Computed values

formula; case; method; remark; A_iso(¹³C) [MHz]; dipolar ¹³C hyperfine coupling constant T (A∥ = a_iso + 2T) [MHz]
cubic diamond (carbon); substitutional hafnium, charge -1, spin 1/2, about D2d symmetry, nucleus: C with 4 C at 1.53 to 1.55 Å, 4.38 Å from the atom with the most spin, mean of 8 alike; r²SCAN on HSE06 geometries; in a test radical the isotropic part was over 25% off the all-electron value; 8.39; 0.35